Computed values

crystal; space group; method; unscreened Drude plasma energy [eV]; lowest bare plasma energy over all polarisations [eV]; plasmonic figure of merit −ε′/ε″ at 633 nm; opaque-surface solar absorptance α_sol [%]; light transmittance τ_v of a 10 nm layer [%]; width of the hyperbolic region [eV]
MoRhPt; I4mm; r2SCAN; 6.85; 4.30; 0.37; 27; 11; 0.00